Computed values

| compound | symmetry | case | theory | result |
|---|---|---|---|---|
| rhombohedral SrAl₂As₂ | R3̄m, #166 | 300 K | r2SCAN+rVV10 | median free path of the heat carriers 41 nm; median velocity of the phonons responsible for heat conduction 2.5 km s⁻¹; median lifetime of heat-carrying phonons 17 ps |
| tetragonal BaCaTi₂N₄ | P4mm, #99 | - | r2SCAN meta-GGA | ε(0) 51.9 |
| hexagonal HoAgPb | P6₃mc, #186 | - | r2SCAN meta-GGA | plasma frequency ω_p 2.0 eV; rms Fermi velocity 0.54 ×10⁶ m/s; total density of states at E_F (spin up + spin down) 0.12 per eV per atom; electron–phonon coupling constant λ 0.10; transport e-ph coupling strength (λ_tr) 0.12; energy below which phonons contribute 50% of the transport coupling constant λ_tr 8.5 meV |
| orthorhombic strontium selenogallate | Cccm, #66 | 600 K | r2SCAN+rVV10 | median speed of heat-carrying phonons along the highest-κ direction 1.5 km s⁻¹; median phonon scattering time for heat-carrying modes in the direction of best heat conduction 5.8 ps |